When orthorhombic EuZnCl4 (Pnna) is calculated with PBE+U, the largest spin moment on one atom is 6.740 μB. We ran r2SCAN meta-GGA on cubic CaFe3Cr4O12 (Im-3) and found that its largest spin moment on one atom is 4.070 μB. When rhombohedral LiVSe2 (R-3m) is calculated with HSE06 hybrid DFT, the largest spin moment on one atom is 1.834 μB. When tetragonal Sr2Pd2NiBi4 (I4/mmm) is calculated with DFT (PBE), the largest spin moment on one atom is 0.000 μB.